Simulation summary

Q: What does MACE-MPA-0+D3(BJ) (machine-learned potential) give for CdSe₃Zn₂ (P3m1, no. 156) (P3m1 order with 17% unlike pairs)?
A: The energy relative to the P3m1 ordering with 33% unlike pairs is -0.473 meV per atom.

Q: What does rev-vdW-DF2 give for Ge3Br2I4 (P-3m1) (remark: without LO-TO splitting)?
A: The top zone-centre optical mode is 189 1/cm.

Q: What does PET-MAD-S 1.6 (machine-learned potential) give for In₃N₅Y₂ (Immm, no. 71)?
A: The lowest q = 0 optical phonon frequency ν_opt (minus sign if imaginary) is 94.35 1/cm.

Q: What does DFT (LDA) give for As₂PbSi (R3m, no. 160)?
A: The formation enthalpy is 0.12 eV per atom.

Q: What does DFT-PBE give for beta-Mo₂O₈Zr (+1% uniaxial strain along [100])?
A: The computed band-gap energy is 2.82 eV.

Q: What does DFT-PBE give for CrO₃Ti (R3c, no. 161)?
A: The maximum site-projected spin moment is 2.023 Bohr magnetons.

Q: What does DFT-PBEsol give for Au₄InSn (C2, no. 5) (-0.8% biaxial strain in the (001) plane)?
A: The computed band-gap energy is 0.00 eV.

Q: What does DFT-PBEsol give for Cd₆S₃SeTe₂ (P3m1, no. 156)?
A: The mean atomic volume is 27.9 A^3/atom.